Simulation summary

reaction Ta(NH3)Cp(CO)4* → Ta(NH3)Cp(CO)3* + CO* on N-terminated ε-TaN(10-11); rev-vdW-DF2 (remark: this method puts whole depositions too far uphill); reaction energy at infinite separation of the adsorbed species -2.01 eV
clean InN(0001)-2×2 with In adatoms, reaction CH4(g) → CH3* + H* (dissociative adsorption; CH3 goes to the In rest atom and H to the In adatom) at an adatom and the nearest rest atom (bare In and bare In), 1.30 nm² cell; HSE06-D3(BJ)//r²SCAN+rVV10 (remark: not checked against measurements; its electronic state is in doubt; the path was followed in a higher electronic state); energy change on going from the separated reactants to the product -0.42 eV
hydroxylated α-Al2O3(0001), with 15.3 bridging OH per nm², reaction O-H* + O-La(OH)2* → (O)2La(OH)* + H2O (condensation; following O-H* + LaCp3 → O-La(C5H5)2* + CpH and then O-La(C5H5)2* + H2O → O-La(C5H5)(OH)* + CpH and then O-La(C5H5)(OH)* + H2O → O-La(OH)2* + CpH; the grafted La is bonded to one O and two OH of the surface), 1.37 nm² cell; HSE06-D3(BJ)//r²SCAN+rVV10 (remark: not checked against measurements); E(separated products) − E(initial state) 1.53 eV; ΔE_r (to separated products, best site found) 1.25 eV; ΔE_rxn to the adsorbed products, prior to product desorption 0.52 eV; ΔE for desorption of the volatile product 1.01 eV
hydrogen loss from adsorbed CH₃NC (CH₃NC* → CH₂NC* + H*) on the Si/Ti-terminated C54-TiSi₂(131) slab with bulk axes a < b < c; rev-vdW-DF2 (remark: not checked against measurements); reaction energy at infinite separation of the adsorbed species 0.50 eV
reaction Cu(hfac)(cod)* + O* → Cu(cyclo[CH2CH2CHCHCH2CHCHCH])(hfac)* + OH* on Cu(111), cod: 1,5-cyclooctadiene, hfac: hexafluoroacetylacetonate; RPBE//rev-vdW-DF2 (remark: this method puts whole depositions too far uphill); reaction energy at infinite separation of the adsorbed species 0.60 eV
hydrogen-passivated germanium (001) surface with 2×1 periodicity, reaction H* + H* → H2(g) (recombinative desorption) at neighbouring atoms of two dimers in one row (Ge-H and Sn-H), 2.56 nm² supercell; RPBE//r²SCAN+rVV10 (remark: not checked against measurements); ΔE to the non-interacting products (reaction energy) 0.66 eV; surface reaction energy excluding product desorption 0.69 eV; energy cost of desorbing the gaseous product from the surface -0.02 eV
hydroxyl-covered (0001) face of hexagonal La₂O₃ with an areal density of 10.0 OH nm⁻², reaction O-H* + O-Ti(NMe2)3* → (O)2Ti(NMe2)2* + HNMe2 (later ligand exchange; following O-H* + Ti(NMe2)4 → O-Ti(NMe2)3* + HNMe2; the grafted Ti is bonded to one O and one OH of the surface), 1.20 nm² supercell; ωB97M-V//r²SCAN+rVV10 (remark: not checked against measurements); surface reaction energy excluding product desorption 0.16 eV
the reaction Pt(acac)2* + H* → Pt(acac)* + Hacac* on Pt(111), Hacac: acetylacetone (enol), acac: acetylacetonate; optB88-vdW//rev-vdW-DF2 (remark: this method puts whole depositions too far uphill); reaction energy at infinite separation of the adsorbed species 0.24 eV
amorphous Ta2O5 with 4.7 OH per nm², reaction O-H* + O-AlMe(OiPr)* → (O)2Al(OiPr)* + CH4 (later ligand exchange; following O-H* + AlMe2(OiPr) → O-AlMe(OiPr)* + CH4; the grafted Al is bonded to one O and one OH of the surface), 1.27 nm² cell; HSE06-D3(BJ)//r²SCAN+rVV10 (remark: not checked against measurements; may be largely strain; one patch of a glass that a learned potential made); ΔE to the non-interacting products (reaction energy) -0.35 eV; surface reaction energy excluding product desorption -0.57 eV; energy cost of desorbing the gaseous product from the surface 0.22 eV
dissociation of SiH₃CH₃* into CH₃* and SiH₃* on the Si-terminated CoSi₂(111) slab precovered by CH₂CHCH₂ at 6.3 per nm², supercell area of 1.12 nm²; rev-vdW-DF2 (remark: not checked against measurements; the surface itself rearranges; the layer rearranges into a higher form than its reference, and a lower one may exist; the search may have missed a lower arrangement of the layer); reaction energy at infinite separation of the adsorbed species 0.97 eV
Si(100)-(2×1), with one F on each dimer atom, etch step (*Ge)(*Si)(*SiF)SiF + F(g) → (*Si)(*SiF)SiF2 + *Ge• (F• breaking the Si-Ge back bond, from the Si side; Ge in place of one of the site's Si neighbours), 1.18 nm² cell; r²SCAN+rVV10 (remark: not checked against measurements; its electronic state is in doubt); energy change from the separated reactants to the product -3.87 eV
otherwise H-passivated 4H-SiC(000-1) surface with bilayer-high steps, reaction BH2* → BH* + H* (decomposition of an adsorbed fragment; the group's H moves to a surface Si atom that is two bonds from its site) at two neighbouring atoms of a step's edge (Si-BH2 and bare Si), 2.62 nm² supercell; rev-vdW-DF2//r²SCAN+rVV10 (remark: not checked against measurements); reaction energy, E(products) − E(reactants) 0.58 eV
surface step SiBr(ads) → Br(ads) + Si(ads) on Mo₅Si₃(110) with Si termination; optB88-vdW//rev-vdW-DF2 (remark: not checked against measurements); reaction energy at infinite separation of the adsorbed species -0.20 eV
AlH(CH₃)Cl(ads) → AlHCl(ads) + CH₃(ads) on Al/Cu-terminated θ CuAl₂(101); optB88-vdW//rev-vdW-DF2 (remark: this method puts whole depositions too far uphill); reaction energy at infinite separation of the adsorbed species 0.19 eV
elementary step Ni(CH₂CHCH₂)* → Ni* + CH₂CHCH₂* on the Al-terminated NiAl(100) slab; rev-vdW-DF2 (remark: this method puts whole depositions too far uphill); reaction energy at infinite separation of the adsorbed species -0.05 eV
clean Ni(111) slab, etch step HBr(g) → Br (on 3 Ni) + H (on 3 Ni) (HBr breaking its H-Br bond), 0.83 nm² supercell; r²SCAN+rVV10 (remark: not checked against measurements); energy change from the separated reactants to the product -2.47 eV
the reaction CHCHCCH(O)CH2CH2CC* + O* → CHCHCCH(O)CH2CHCC* + OH* on Rh(100); RPBE//rev-vdW-DF2 (remark: not checked against measurements); reaction energy at infinite separation of the adsorbed species 0.49 eV
a-Zr₂Al₂O₇, reaction Zr-O + HBr → Zr-Br + H-O of one molecule with one Zr-O bond, at one 2.15 Å bond chosen for a low-lying TS, where the attacked Zr has 7 O neighbors and the leaving O has 2 Al and 1 Zr, at 103° and 129° to the bond; PBE0-D3(BJ) on r²SCAN+rVV10 geometries (remark: the same calculation in r2SCAN+rVV10 missed its lab check on reaction energies; a learned potential made the glass; other bonds change too; the search is unsure in glasses with a metal; the molecule splits at another bond first; the attacked bond doesn't fully break); overall reaction energy from the free gas molecule and guest-free glass to the product (negative if downhill) 0.15 eV
a-GeSe, reaction Ge-Se + CH3OH → Ge-OCH3 + H-Se of one molecule with one Ge-Se bond, lowest-lying among such bonds considered; PBE0-D3(BJ) on r²SCAN+rVV10 geometries (remark: the same calculation in r2SCAN+rVV10 missed its lab check on reaction energies; a learned potential made the glass); overall reaction energy from the free gas molecule and guest-free glass to the product (negative if downhill) 0.43 eV
Si₃N₄ (amorphous, surface NH₂: 4.3 nm⁻², surface NH: 4.3 nm⁻²), etch step (*N)Si(OH)3 + H2O(g) + H2O(g) → *NH + H2O(g) + Si(OH)4(g) (H2O breaking the last Si-N back bond, with a second H2O as the proton's relay; once the site has reacted with 2 H2O), at the Si atom initially coordinated to three O at 1.63, 1.64 and 1.64 Å and one N at 1.71 Å, breaking the 1.71 Å bond, 1.16 nm² supercell; rev-vdW-DF2//r²SCAN+rVV10 (remark: not checked against measurements; its edge-sharing tetrahedra may be unusually reactive; one patch of a glass that a learned potential made; one site of one small amorphous model; the surface is metastable, as it has a lower form); E(separated products) − E(separated reactants) 0.55 eV; reaction energy ΔE_r (free reactants to adsorbed products, desorption excluded) -1.12 eV; total desorption energy of the two gaseous products 1.67 eV
elementary step SiH₂Cl₂* → SiH₂Cl* + Cl* on RuSi(110) (CsCl structure, Ru/Si termination) precovered with 14.4 Si nm⁻², supercell area of 0.97 nm²; rev-vdW-DF2 (remark: not checked against measurements; the surface itself rearranges); reaction energy at infinite separation of the adsorbed species -0.46 eV
CH₃NC(CH₃)NCH + O → CH₃NC(CH₃)NC + OH reaction with all species adsorbed on Co(0001); optB88-vdW//rev-vdW-DF2 (remark: not checked against measurements); reaction energy at infinite separation of the adsorbed species 0.10 eV
otherwise clean InAs(110), reaction Al(CH3)2* → AlCH3* + CH3* (decomposition of an adsorbed fragment; the group's CH3 moves to a surface In atom that is bonded to its site, and its Al atom bonds to a surface As atom that is two bonds from its site) at two bonded surface atoms (In-CH3 and As-Al(CH3)2), 1.57 nm² cell; ωB97M-V//r²SCAN+rVV10 (remark: not checked against measurements; the surface rearranged as it relaxed); reaction energy, E(products) − E(reactants) 0.67 eV; ΔE_rxn, product at the best site found 0.31 eV
reaction AlBrI₂* → AlI₂* + Br* on Al-terminated D023-ZrAl₃(110); r²SCAN+rVV10//rev-vdW-DF2 (remark: this method puts whole depositions too far uphill); reaction energy at infinite separation of the adsorbed species -0.12 eV
fluorinated ZnO(10-10) in the wurtzite structure, 11.9×10¹⁴ F/cm², ligand transfer F* + PCl3 → Cl* + PFCl2, which hands Cl to a top Zn atom (originally bonded to 4 F and 1 O), 1.34 nm² supercell; r²SCAN+rVV10 (remark: not checked against measurements; the product has a lower form; the surface is metastable, as it has a lower form); E_rxn, isolated reactants to isolated products -0.09 eV; desorption energy of the gaseous reaction product 0.75 eV
amorphous HfO₂ surface bearing 6.7 OH groups per nm², reaction O-H* + O-HfCl3* → (O)2HfCl2* + HCl (later ligand exchange; following O-H* + HfCl4 → O-HfCl3* + HCl; the grafted Hf is bonded to one O and one OH of the surface), 1.19 nm² supercell; HSE06-D3(BJ)//r²SCAN+rVV10 (remark: not checked against measurements; one patch of a glass that a learned potential made); best-site reaction energy, products separated 1.00 eV
hydroxylated anatase TiO₂(001) with 4.7 terminal OH/nm², reaction O-Ti(NMe2)3* + O → O-Ti(NMe2)2(NMeCH2)* + OH (hydrogen abstraction by a radical; following O-H* + Ti(NMe2)4 → O-Ti(NMe2)3* + HNMe2; the grafted Ti is bonded to one O of the surface), 1.28 nm² supercell; HSE06-D3(BJ)//r²SCAN+rVV10 (remark: not checked against measurements; its electronic state is in doubt; the starting surface has a lower form); energy of reaction between isolated reactants and isolated products -1.17 eV
splitting of surface-bound SiH₄ into surface-bound SiH₃ and H on the Co/Si-terminated (100) face of CoSi already carrying 13.7 adsorbed silicon atoms per square nanometer, supercell area of 1.17 nm²; RPBE//rev-vdW-DF2 (remark: not checked against measurements); reaction energy at infinite separation of the adsorbed species -1.21 eV
reaction Ru(acac)3* + H* → Ru(acac)2* + Hacac* on Al/Ru-terminated RuAl(110), Hacac: acetylacetone (enol), acac: acetylacetonate; r²SCAN+rVV10//rev-vdW-DF2 (remark: this method puts whole depositions too far uphill; the slab's lower magnetic state isn't used); reaction energy at infinite separation of the adsorbed species -0.23 eV
surface reaction CH₂C(C)OH_ads → CHC(C)OH_ads + H_ads on single-crystal Ir(100); RPBE//rev-vdW-DF2 (remark: not checked against measurements); reaction energy at infinite separation of the adsorbed species -0.20 eV
Ge(111):H (1 H per top Ge), etch step (*Ge)SiF3 + HF(g) + H2O(g) → *GeH + H2O(g) + SiF4(g) (HF breaking the last Si-Ge back bond, with H2O as the proton's relay), cell area 1.25 nm²; rev-vdW-DF2//r²SCAN+rVV10 (remark: not checked against measurements; other bonds change too); E(separated products) − E(separated reactants) -0.92 eV; reaction energy ΔE_r (free reactants to adsorbed products, desorption excluded) -1.30 eV; total desorption energy of the two gaseous products 0.38 eV
surface reaction NiCl(ads) → Ni(ads) + Cl(ads) on Al-terminated Ni₂Al₃(10-11); RPBE//rev-vdW-DF2 (remark: this method puts whole depositions too far uphill); reaction energy at infinite separation of the adsorbed species 0.12 eV